crystal & space group & case & functional & remark & electron affinity [eV] \\
\hline
K2NiF6 & Fm-3m & (111) surface, 14.0 Å film & PBEsol & - & 5.7 \\
monoclinic BiSb$_{2}$GaSe$_{6}$ & Cm & atomically thin sheet, layer count 3 & LDA & doubtful & 5.3 \\
tetragonal MgHg$_{2}$Zn$_{2}$Se$_{5}$ & I$\bar{4}$m2 & (1 0 0)-oriented surface, 8.3 Å thick layer & r2SCAN+D4 & - & 4.3 \\
WMoS2Te2 & - & neutral W vacancy in a sheet, 36-atom cell & r²SCAN & doubtful & 4.3 \\
tetragonal LaNaRb2F6(100) & I4/m & 9.5 Å film & r²SCAN & - & 1.3 \\
Sr2In2O5 & - & (100) film, about 14 Å thick (on the ordered crystal's own axes) & TASK & - & 0.9 \\
NaAlP$_{2}$Se$_{6}$ & - & arsenic on the phosphorus site (AsP) in a sheet, 12.5% As-doped & r2SCAN+rVV10 & - & 4.0 \\
rhombohedral MgHgZn$_{2}$S$_{4}$ & R3m & (11$\bar{2}$0)-oriented surface, 3.9 Å thick layer & r²SCAN & - & 3.5 \\
UB2O6 & - & zinc on the boron site in a sheet, 1 in 6 & HISS & doubtful & 7.7 \\
monoclinic Rb$_{2}$CdZn$_{2}$O$_{4}$ & C2/m & (1 1 0)-oriented surface, 6.5 Å thick layer & r²SCAN & - & 2.0 \\
orthorhombic GeSi$_{3}$ & Pmmn & (0 0 1)-oriented surface, hydrogen-terminated film, 10.9 Å thick & r²SCAN & - & 3.7 \\
monoclinic In$_{4}$S$_{2}$Se$_{3}$Te & Pm & atomically thin sheet, 1L & r2SCAN+D3(BJ) & doubtful & 5.6 \\
tetragonal Cs$_{2}$TlVSe$_{4}$ & I$\bar{4}$2m & (1 0 0)-oriented surface, 4.2 Å thick layer & r²SCAN & - & 3.3 \\
monoclinic KInGe$_{2}$O$_{6}$ & C2/c & (0 0 1)-oriented surface, 8.2 Å thick layer & HISS & - & 4.2 \\
trigonal NaLiBe$_{2}$As$_{2}$ & P$\bar{3}$m1 & (11$\bar{2}$0)-oriented surface, 7.6 Å thick layer & HSE06 & - & 2.9 \\
orthorhombic MgHgS$_{2}$ & Pmc2$_{1}$ & (1 1 0)-oriented surface, 10.6 Å thick layer & PBEsol & - & 4.5 \\
rhombohedral CdSnO$_{3}$ (cadmium metastannate) & R3c & (11$\bar{2}$0)-oriented surface, 11.1 Å thick layer & r²SCAN & - & 5.5 \\
SrScCuTe3 & P21/m & (010) surface, 4.2 Å film & r2SCAN+rVV10 & - & 3.3 \\
ZrTiS$_{4}$ & - & atomically thin sheet & HSE12s & - & 5.5 \\
CrBr2 & P42/mnm & (001) surface, 7.5 Å film & vdW-DF2 & - & 5.4 \\
Cd3O2Cl2 & P21/c & (001) surface, 11.9 Å film & LDA & - & 5.1 \\
SrCrO4 & I41/a & (001) surface, 9.2 Å film & MS1 & - & 4.3 \\
Sc2InAlN4 & P4mm & (110) surface, 4.5 Å film & r2SCAN+D3(BJ) & - & 2.2 \\
orthorhombic YAlN$_{2}$ & Pna2$_{1}$ & (0 1 0)-oriented surface, 3.5 Å thick layer & r²SCAN & - & 1.7 \\
monoclinic InAl$_{4}$PAs$_{4}$ & Cm & (0 1 0)-oriented surface, 4.0 Å thick layer & LDA & - & 3.8 \\
monoclinic InGa$_{2}$Al$_{2}$P$_{5}$ & Cm & (0 1 0)-oriented surface, 5.9 Å thick layer & PBEsol & - & 5.1 \\
Al$_{2}$Se$_{3}$ (dialuminum triselenide) & - & film with its surfaces parallel to the (110) planes, approx. thickness 7 Å, S instead of the outermost Se & mBEEF & - & 3.5 \\
orthorhombic Lu$_{2}$Te$_{3}$ (lutetium sesquitelluride) & Fddd & (1 0 0)-oriented surface, 8.4 Å thick layer & SG4 & - & 3.9 \\
monoclinic Pb4SSeTe2 (010) & Cm & 8.8 Å film & PBEsol & - & 3.8 \\
cubic TlAt (thallium(I) astatide) & Fm$\bar{3}$m & (0 0 1)-oriented surface, 10.5 Å thick layer & HISS & - & 3.1 \\
monoclinic InGaNAs & Cm & (0 1 0)-oriented surface, 9.2 Å thick layer & PBEsol & - & 4.5 \\
Mg2PbS3 & P-3m1 & (11-20) surface, 9.5 Å film & PBEsol+D3(BJ) & - & 3.8 \\